crystal & symmetry & case & theory & surface energy [J/m²] \\
\hline
FePt$_{2}$Be & I4/mmm & (001) slab & r2SCAN meta-GGA & 2.03 \\
V5Pt & C2/m & (10-1) surface & r2SCAN meta-GGA & 2.95 \\
Cu2ZnSiTe4 & I-4 & (101) surface & r²SCAN+rVV10 & 0.53 \\
Ba2P7I & P21/m & (001) surface & r2SCAN meta-GGA & 0.27 \\
spinel Ni$_{2}$GeO$_{4}$ & - & (210) slab & r²SCAN+U & 1.81 \\
LiH$_{2}$AsO$_{4}$ & Pna2$_{1}$ & (111) slab & r2SCAN meta-GGA & 0.40 \\
HoAs & Fm-3m & (100) surface & r2SCAN meta-GGA & 0.77 \\
ScNi$_{5}$ & P6/mmm & (20$\bar{2}$1) slab & r2SCAN meta-GGA & 2.18 \\
MgCuP & F$\bar{4}$3m & (331) slab & r2SCAN meta-GGA & 0.70 \\
ScTi2Ga4 & I4/mmm & (001) surface & r2SCAN meta-GGA & 1.53 \\
BaAu$_{3}$Sb & Cmcm & (001) slab & r2SCAN meta-GGA & 0.59 \\
Ti$_{4}$SiN$_{3}$ & P6$_{3}$/mmc & (10$\bar{1}$0) slab & GGA-PBEsol & 1.77 \\
Mg2Cd3TeS4 & I-4m2 & (100) surface & r2SCAN meta-GGA & 0.46 \\
ZrVMo & Imma & (103) slab & r2SCAN meta-GGA & 2.40 \\
Ta$_{2}$CoB$_{2}$ & P4/mbm & (100) slab & r2SCAN meta-GGA & 3.39 \\
GdTiO3 & Pnma & (001) surface & r2SCAN meta-GGA & 1.38 \\